{"compound": "Li-Rh-Cu-Bi compound LiRhCuBi", "space_group": "F-43m", "method": "DFT-PBEsol", "density [g/cm³]": 10.04, "mean distance to the nearest neighbour [Å]": 2.738, "lattice constant a [Å]": 6.323, "mean distance from the Cu site to its 8 nearest neighbours [Å]": 2.738}
{"compound": "tantalum vanadium oxide (TaVO5)", "space_group": "P2/m", "method": "DFT (r2SCAN)", "density [g/cm³]": 4.862, "mean distance to the nearest neighbour [Å]": 1.785, "lattice constant b [Å]": 3.419, "β of the conventional cell [°]": 91.74, "mean distance from the V site to its 5 nearest neighbours [Å]": 1.812}